Simulation summary

Calculations on a neutral Ti monovacancy (VTi) in TiAlN [I-4m2] (30 atoms/cell) with DFT (LDA) (remark: doubtful: the average over energy may be far from the value at the Fermi level itself, and can even change the other way) yield a mean density of states in a window of roughly ±0.4 eV centred on EF of 0.531 states/eV per atom.